| Formula | Symmetry | Theory | Absorption cross section per particle volume (C$_{abs}$/V) for a small sphere immersed in water, 400 to 700 nm [μm²/μm³] | Absorption cross section per particle volume (C$_{abs}$/V) for a small sphere immersed in water, 700 to 1350 nm [μm²/μm³] |
|---|---|---|---|---|
| La3Ni2Ge3 | Cmcm | r2SCAN meta-GGA | 15 | 6.2 |